Simulation summary

Task: estimate the transition-state theory on ωB97M(2)//PBE0-D3(BJ) result for the gas-phase reaction RuI3 + NH3 → RuI2(NH2) + HI (remark: not checked against measurements; the products need a change of spin; the barrier from the reactants' complex may be much higher).
Answer: log10 of the rate per molecule in s⁻¹ under 100 Pa of the co-reactant (200 °C) -6.2, log10 of the rate per molecule in s⁻¹ under 100 Pa of the co-reactant (300 °C) -4.5 and log10 of the rate per molecule in s⁻¹ under 100 Pa of the co-reactant (400 °C) -3.3

Q: What does transition-state theory on PBE0-D3(BJ) give for the gas-phase reaction SiMe3(NC4H8) + H2O → SiMe3(OH) + pyrrolidine (NC4H8: pyrrolidino) (remark: not checked against measurements; the barrier from the reactants' complex may be much higher)?
A: The log10 of the rate per molecule in s⁻¹ under 100 Pa of the co-reactant (200 °C) is -6.8, the log10 of the rate per molecule in s⁻¹ under 100 Pa of the co-reactant (300 °C) is -5.3 and the log10 of the rate per molecule in s⁻¹ under 100 Pa of the co-reactant (400 °C) is -4.2.

Task: estimate the transition-state theory on r2SCAN-D4//PBE0-D3(BJ) result for the gas-phase reaction Rh(C5Me5)(chd) + H2 → RhH(chd) + C5Me5H (chd: 1,3-cyclohexadiene) (remark: not checked against measurements; the saddle lies below the separated products; oxidative addition wasn't searched).
Answer: log10 of the rate per molecule in s⁻¹ under 100 Pa of the co-reactant (200 °C) -16.2, log10 of the rate per molecule in s⁻¹ under 100 Pa of the co-reactant (300 °C) -11.5 and log10 of the rate per molecule in s⁻¹ under 100 Pa of the co-reactant (400 °C) -8.6

Q: What does transition-state theory on ωB97M(2)//PBE0-D3(BJ) give for the gas-phase reaction Al(NEtMe)3 + H2O → Al(NEtMe)2(OH) + HNEtMe (remark: not checked against measurements; the reactants first form a complex; the barrier from the reactants' complex may be much higher)?
A: The log10 of the rate per molecule in s⁻¹ under 100 Pa of the co-reactant (200 °C) is 6.7, the log10 of the rate per molecule in s⁻¹ under 100 Pa of the co-reactant (300 °C) is 5.8 and the log10 of the rate per molecule in s⁻¹ under 100 Pa of the co-reactant (400 °C) is 5.2.